Simulation summary

The band of the antisymmetric deformation of CH3 bonded to N (mixed with the bend of CH bonded to two C and Hf; 12 modes per cell) at the reacting site after the step HfCp(NMe2)3 → Hf(C5H5)(NMe2)2* + NMe2* on clean Si(100)-p(2×2) with buckled dimers (supercell cross-section 1.2 nm²) was studied in r2SCAN+rVV10 (remark: not checked against measurements; the product may have lower forms), where its integrated IR absorption intensity per cell, polarised along the surface normal equals 10 km/mol.

The reaction P=O + H2 → P(H)-OH of one molecule with one P=O bond in P2O5-SiO2 glass with an atomic ratio Si:P of 8:1 (model composition Si32P4O74) (representative site with d(P=O) = 1.45 Å, nearest-neighbour O at 1.45, 1.57, 1.58 and 1.58 Å from the attacked P, =O atom bound to 1 P) was studied in rev-vdW-DF2 on r2SCAN+rVV10 geometries (remark: the same calculation in r2SCAN+rVV10 missed its lab check on reaction energies; the glass is a bond-switching model), where its ΔEr with respect to the isolated gas molecule and the empty glass host (exothermic if < 0) equals 0.55 eV.

Within HSE06 ΔSCF on r2SCAN+rVV10 geometries, a C atom (in C2H5; bonded to 2 H and C, and to Si of the surface) of reacted AlEt3 (split into C4H11AlO (with OH from the slab, with no bond to the surface) and C2H5 (on Si)) on (OH + H)/Si0.5Ge0.5(100) (Si–OH and Ge–H on each dimer, alternate sides of the row) (0.82 nm⁻² coverage) (remark: its lab check passed, but had no case like this; one random arrangement of the alloy; other products may be lower) is found to have a binding energy Eb of the carbon 1s level with respect to the vacuum level of the surface without adsorbates (calibrated to one measured line) of 288.83 eV.

An In atom (bonded to 6 O; 3.72 Å from the defect) at an O vacancy with one H 2.6 Å away (charge -1; as H on metal; the missing O was bonded to 3 In; the metals nearest to the vacant site are In at 1.9 Å, In at 2.2 Å, In at 2.3 Å, In at 2.9 Å and Zn at 3.2 Å) in a-In–Ga–Zn–O with cation ratio In:Ga:Zn = 10:1:1 was studied in r2SCAN (remark: not checked against measurements; a learned potential made the glass; it may ionize in a larger cell; metals trap two of the electrons, and in HSE06 such forms are almost never as stable as charge +1; without the cell's charged background, about 0.2 eV higher per unit of positive charge; with the core hole its sign may differ), where its initial-state indium 1s core-electron binding energy minus its mean value in the film without defects equals -0.66 eV and its initial-state In 1s core-level binding energy shift relative to the same atom in the defect-free structure equals -0.43 eV.